With G0W0@ωB97X-D3(BJ)//ωB97X-D3(BJ), we obtain for gaseous MoPhCl5 (name: pentachloro(phenyl)molybdenum) (remark: not checked against measurements) an IE of occupied level 19, numbered from the top with degenerate levels merged of 20.0 eV, an IE of occupied level 20, numbered from the top with degenerate levels merged of 23.9 eV, an IE of occupied level 21, numbered from the top with degenerate levels merged of 24.6 eV, an IE of occupied level 22, numbered from the top with degenerate levels merged of 24.9 eV, an IE of occupied level 23, numbered from the top with degenerate levels merged of 25.4 eV and an IE of occupied level 24, numbered from the top with degenerate levels merged of 26.8 eV.

With G0W0@ωB97X-D3(BJ)//ωB97X-D3(BJ), we obtain for gaseous MoCp(CO)(NO) (name: carbonyl(cyclopentadienyl)(nitrosyl)molybdenum) (remark: not checked against measurements) an IE of occupied level 19, numbered from the top with degenerate levels merged of 34.5 eV.

Calculations on gaseous Fe(chd)(CO)3 (name: tricarbonyl(1,3-cyclohexadiene)iron) with G0W0@ωB97X-D3(BJ)//ωB97X-D3(BJ) (remark: not checked against measurements) yield an IE of occupied level 19, numbered from the top with degenerate levels merged of 17.4 eV, an IE of occupied level 20, numbered from the top with degenerate levels merged of 18.6 eV, an IE of occupied level 21, numbered from the top with degenerate levels merged of 19.0 eV, an IE of occupied level 22, numbered from the top with degenerate levels merged of 20.0 eV, an IE of occupied level 23, numbered from the top with degenerate levels merged of 23.3 eV and an IE of occupied level 24, numbered from the top with degenerate levels merged of 24.0 eV.

With G0W0@ωB97X-D3(BJ)//ωB97X-D3(BJ), we obtain for gaseous Ta(iPr)Cl4 (name: tetrachloro(isopropyl)tantalum) (remark: not checked against measurements) an IE of occupied level 19, numbered from the top with degenerate levels merged of 24.9 eV, an IE of occupied level 20, numbered from the top with degenerate levels merged of 25.0 eV and an IE of occupied level 21, numbered from the top with degenerate levels merged of 25.4 eV.

With G0W0@ωB97X-D3(BJ)//ωB97X-D3(BJ), we obtain for gaseous Nb(NEt2)3 (name: tris(diethylamido)niobium) (remark: not checked against measurements) an IE of occupied level 19, numbered from the top with degenerate levels merged of 15.3 eV, an IE of occupied level 20, numbered from the top with degenerate levels merged of 15.5 eV, an IE of occupied level 21, numbered from the top with degenerate levels merged of 15.8 eV, an IE of occupied level 22, numbered from the top with degenerate levels merged of 18.7 eV, an IE of occupied level 23, numbered from the top with degenerate levels merged of 19.7 eV and an IE of occupied level 24, numbered from the top with degenerate levels merged of 20.4 eV.

Calculations on gaseous Pt(MeCp)Me2(NH2) (name: amidodimethyl(methylcyclopentadienyl)platinum) with G0W0@ωB97X-D3(BJ)//ωB97X-D3(BJ) (remark: not checked against measurements) yield an IE of occupied level 19, numbered from the top with degenerate levels merged of 18.4 eV, an IE of occupied level 20, numbered from the top with degenerate levels merged of 21.4 eV, an IE of occupied level 21, numbered from the top with degenerate levels merged of 21.7 eV, an IE of occupied level 22, numbered from the top with degenerate levels merged of 22.7 eV, an IE of occupied level 23, numbered from the top with degenerate levels merged of 24.0 eV and an IE of occupied level 24, numbered from the top with degenerate levels merged of 25.0 eV.

Calculations on gaseous Co(CO)2(NO)(SMe2) (name: dicarbonyl(dimethyl sulfide)(nitrosyl)cobalt) with G0W0@ωB97X-D3(BJ)//ωB97X-D3(BJ) (remark: not checked against measurements; spin-contaminated) yield an IE of occupied level 19, numbered from the top with degenerate levels merged of 15.2 eV, an IE of occupied level 20, numbered from the top with degenerate levels merged of 15.4 eV, an IE of occupied level 21, numbered from the top with degenerate levels merged of 15.4 eV, an IE of occupied level 22, numbered from the top with degenerate levels merged of 15.4 eV, an IE of occupied level 23, numbered from the top with degenerate levels merged of 15.7 eV and an IE of occupied level 24, numbered from the top with degenerate levels merged of 15.9 eV.

Calculations on gaseous SiCl3(Me-amd) (name: trichloro(N,N'-dimethylacetamidinato)silane) with G0W0@ωB97X-D3(BJ)//ωB97X-D3(BJ) yield an IE of occupied level 19, numbered from the top with degenerate levels merged of 19.1 eV.